Computed values

At the DFT (PBE) level, a (001)-oriented surface of zinc tin trioxide (ZnSnO3) [C2/m] (15.3 Å thick film) shows a surface energy of 0.8 J/m2.

At the r2SCAN+D3(BJ)-ATM level, the (110) rutile germanium(IV) oxide surface [P42/mnm] (15.7 Å thick film) shows a surface energy of 1.4 J/m2.

At the DFT (PBE) level, the (010) ordered GeS0.2Te0.8 surface [Cm] (6.1 Å thick film) (remark: doubtful: it includes the strain energy of another functional's geometry) shows a surface energy of 0.3 J/m2.

At the DFT (PBEsol) level, a neutral N-on-P antisite (site 2 of 3) in Ga2NP [P3m1] (pure-element reservoirs, 36-atom supercell) shows a formation energy of -0.8 eV.